{"formula": "Cs2TlSb", "sg": "P2_1/m", "xc": "r2SCAN+rVV10", "energy separation ΔE to the next valence band [eV]": 0.04}
{"formula": "Ba3InTe2O9", "sg": "P-3m1", "xc": "r²SCAN", "Im ε_inter at ħω = 0.5 eV": 0.01, "Im ε_inter at ħω = 0.75 eV": 0.13, "Im ε_inter at ħω = 1 eV": 0.56, "Im ε_inter at ħω = 1.25 eV": 1.1, "Im ε_inter at ħω = 1.5 eV": 1.9, "Im ε_inter at ħω = 2 eV": 3.3}
{"formula": "La4IrPtAu2", "sg": "P2/m", "xc": "r²SCAN", "average Bader charge of La [e]": 1.52, "average Bader charge of Ir [e]": -1.86, "average Bader charge of Pt [e]": -1.69, "average Bader charge of Au [e]": -1.26}
{"formula": "KBiCdCl6", "sg": "P-31c", "xc": "r2SCAN+rVV10", "EFG Vzz (K) [×10²¹ V/m²]": -0.064, "(Vxx − Vyy)/Vzz at the K site": 0.00, "K quadrupolar coupling constant CQ (absolute value) [MHz]": 0.094, "highest NQR transition frequency for K [MHz]": 0.047, "EFG Vzz (Bi) [×10²¹ V/m²]": 2.42, "(Vxx − Vyy)/Vzz at the Bi site": 0.00}
{"formula": "MnAl2", "sg": "Cmmm", "xc": "r²SCAN", "electronic DOS at the Fermi energy [per eV per atom]": 0.31}
{"formula": "Sb4AsTe7", "sg": "P-3m1", "xc": "r2SCAN+rVV10", "real part of the dielectric constant at a wavelength of 633 nm": -19, "imaginary permittivity ε″ at 633 nm": 49}
{"formula": "LaYMg3", "sg": "Imma", "xc": "r²SCAN", "average Bader volume per La atom [Å³]": 34.5, "average Bader volume per Y atom [Å³]": 24.6, "average Bader volume per Mg atom [Å³]": 27.2}
{"formula": "La3Ti2N6", "sg": "I4/mmm", "xc": "r²SCAN", "Drude plasma frequency [eV]": 2.30, "rms band velocity at the Fermi level [×10⁵ m/s]": 3.58, "product of resistivity and mean free path [×10⁻¹⁶ Ω m²]": 35.5, "smallest intraband plasma frequency [eV]": 0.16, "ħω_p (max) [eV]": 2.81, "ρ0λ along the best axis [×10⁻¹⁶ Ω m²]": 23.7}
{"formula": "La5AuIn4", "sg": "P4/mmm", "xc": "r²SCAN", "total DOS at the Fermi energy calculated with SOC [per eV per atom]": 0.78}
{"formula": "Ca8Mg2In", "sg": "Imm2", "xc": "r²SCAN", "(ρλ)_max (worst transport axis) [×10⁻¹⁶ Ω m²]": 33.8}
{"formula": "K2BaCr2O8", "sg": "R-3m", "xc": "r²SCAN", "average Bader charge of K [e]": 0.88, "average Bader charge of Ba [e]": 1.68, "average Bader charge of Cr [e]": 2.17, "average Bader charge of O [e]": -0.97}
{"formula": "MnFe4", "sg": "Fmmm", "xc": "r²SCAN", "Mn 3d contribution to N(EF) in states per eV per Mn atom": 0.85, "Fe 3d contribution to N(EF) in states per eV per Fe atom": 0.61}
{"formula": "Zn5Al3", "sg": "R-3m", "xc": "r²SCAN", "shear modulus G [GPa]": 30.7, "Young's modulus [GPa]": 82.3, "Poisson's ratio ν": 0.34, "density ρ [g/cm^3]": 5.60, "incompressibility K [GPa]": 85.2, "universal anisotropy": 3.0}
{"formula": "Li3MnO4", "sg": "Pmn2_1", "xc": "r2SCAN+U", "average Bader volume per Li atom [Å³]": 3.0, "average Bader volume per Mn atom [Å³]": 7.5, "average Bader volume per O atom [Å³]": 16.5}
{"formula": "Nb2CoPt", "sg": "P4/mmm", "xc": "r²SCAN", "average volume per atom [Å^3/atom]": 15.4}
{"formula": "Ru2FeSn", "sg": "Fm-3m", "xc": "r²SCAN", "nearest-neighbour Ru–Fe distance [Å]": 2.68, "nearest-neighbour Ru–Sn distance [Å]": 2.68}